Calculated properties

According to r²SCAN, the (101̄1) surface of Ba₂Rh₃Ga (#166) (another cut) has a surface energy σ of 0.71 J/m2. According to RPBE, the (0001) surface of Ag₁₁Sb (#166) has a RPBE ΔE_ads(*S) of 0.02 eV. At the r²SCAN+rVV10 level, rock salt columbium carbide (#225) shows a ρ of 7.78 g cm⁻³, a formation energy ΔE_cp relative to the most competing phases of -5 meV per atom, an E_coh per atom of 7.91 eV/atom and a Fermi-level density of states of 0.35 per eV per atom. Measurements on it find a density of 7.8 g/cm³ (298 K) and a cohesive energy of 1570 kJ/mol (B1). At the r²SCAN (on a learned potential's structures, which DFT didn't relax again where its forces were small, with any size correction from that potential's own relaxations) level, normal spinel magnesium aluminium oxide (ion: Cu, by: interstitial, directions: 1) shows a Cu interstitial migration barrier of 0.12 eV. At the PBEsol level, HfO2: monoclinic HfO2 with 1 N and 1 Si added, and 1 O removed, in charge state +2, structure aeb522 shows an energy relative to the starting structure of 2.18 eV. At the r²SCAN level, BaPtCd (Pnma) shows an average volume per atom of 26.5 Å^3/atom. At the r²SCAN+rVV10 level, Tl₂Ag₂SiS₄ (#72) shows a ρ of 6.23 g cm⁻³, a formation energy ΔE_cp relative to the most competing phases of -10 meV per atom and an E_coh per atom of 3.65 eV/atom. According to r²SCAN, Pt₅TlP (#123) has a formation energy of -0.29 eV/atom. According to r²SCAN, the (210) surface of B2 YIn (Pm-3m) has a work function Φ of 3.41 eV. According to HSE06, Cs₃Sc(AsO₄)₂ (#164) has a calculated energy band gap of 5.85 eV. At the r²SCAN level, the (112̄2) surface of Pd₂BiTe (#187) shows a surface energy σ of 0.58 J/m2. According to r²SCAN, 10^19.3 cm⁻³ Ag-doped SnS from growth at 650 °C and anion share 1 has a log₁₀(p/cm⁻³) of 20.34, a log₁₀(compensating charge density/cm⁻³) of 15.6, a log10 dopant solubility [cm^-3] of 20.01 and a dopant supersaturation of -0.145 eV.